[DD-PBE0 on HSE06 geometries] h-BN (P63/mmc), B on N's site next to interstitial H, at the measured lattice, charge 0, spin 1/2, about Cs symmetry, nucleus: B with 2 N at 1.43 to 1.44 Å and 1 B at 1.59 Å, 1.59 Å from the atom with the most spin, mean of 2 alike: isotropic component of the boron-11 hyperfine interaction = -15.3 MHz, b(¹¹B) (A∥ = a + 2b) = 3.69 MHz, e²qQ/h for ¹¹B = 4.53 MHz, Voronoi atomic spin population ρ = 0.026 electrons